Calculated properties

crystal & symmetry & case & functional & result \\
\hline
orthorhombic BRh$_6$Zn$_5$ & Immm, orthorhombic & - & DFT (PBEsol) & Debye temperature Θ$_D$ from the average sound velocity 375.9 K \\
Rb5AgAs2 & R-3m & Se substituting for As, 1 in 8 & PET-OMat-S (machine-learned potential) & substitution energy -1.18 eV \\
monoclinic ordered In$_{1.5}$Al$_{0.5}$NAs & Pm, monoclinic & As$_{Al}$ (q = 0) defect (4-fold site), 32-atom cell & DFT (r2SCAN) & displacement d$_{max}$ of the most displaced host atom 1.527 Å \\
monoclinic Sb$_2$Ti$_8$Zn(001) surface & C2/m, monoclinic & 12.7 Å film & DFT (LDA) & electronic density of states near the Fermi level (within about 0.2 eV) 1.371 states/eV per atom \\
hexagonal C$_2$InMgTi$_4$ & P$\bar{6}$m2, hexagonal & Pb$_{Mg}$ defect, 1 in 4 & PET-MAD-S 1.6 (machine-learned potential) & substitution energy -1.24 eV \\
tetragonal La$_4$Ni$_3$O$_8$ (La438) & I4/mmm, tetragonal & Se$_{Ni}$ defect (site 2 of 2), 1 in 6 & DFT (r2SCAN) & a-axis lattice constant 3.992 Å; length of lattice vector c 26.21 Å; ⟨d⟩ from the doped site to its 4 NNs 2.051 Å; volume change per atom 2.717 % \\
ZrTi3Pd12 & P4/mmm & neutral Pd vacancy (site 3 of 5), 32-atom cell & r2SCAN+SOC & electronic density of states near the Fermi level (within about 0.4 eV) 0.771 states/eV per atom \\
Hf3TiV6Mo4 & Cm & - & hybrid DFT (HSE06) & cell volume per atom 15.8 A^3/atom \\
Hf3Zr3TiN8 & R-3m & neutral C interstitial, 60-atom cell & DFT (PBEsol) & electronic density of states near the Fermi level (within about 0.4 eV) 0.210 states/eV per atom \\
tetragonal Nb$_{14}$SnZn & P4/mmm, tetragonal & W$_{Nb}$ defect (site 1 of 5), 1 in 28 & DFT (r2SCAN) & substitution energy -0.16 eV \\
SnPt2SSe5 & P3m1 & Te substituting for S, 1 in 4 & r2SCAN+D3(BJ)-ATM & substitution energy 0.02 eV \\
α-zirconium diiodide & P2$_1$/m, monoclinic & isolated sheet, 1 layer & r2SCAN+D3(BJ) & E$_{vac}$ − E$_{CBM}$ 3.78 eV \\
RuTa & - & film with its surfaces parallel to the (010) planes, about 10 Å thick, with Co for the outermost Ru & HSE12s & magnetization M 0.39 μB per atom \\
rhombohedral BiCd$_2$O$_6$Y & R3, rhombohedral & O$_{i}$ (q = 0) defect, 30-atom cell, from the pure elements & DFT (PBEsol) & E$_{form}$ 1.21 eV \\
tetragonal Ga$_2$Nb$_5$Sb & I4/mcm, tetragonal & V$_{Sb}$ (q = 0) defect, 32-atom cell, from the pure elements & SevenNet-l3i5 (machine-learned potential) & E$_{form}$ 4.28 eV \\
wolframite-type zinc molybdate & - & Fe$_{Zn}$ defect, 1 in 4 & PBEsol+DMFT & largest lasting magnetic moment of any d shell in the paramagnetic regime 3.806 μ_B; max. instantaneous d moment 3.839 μ_B \\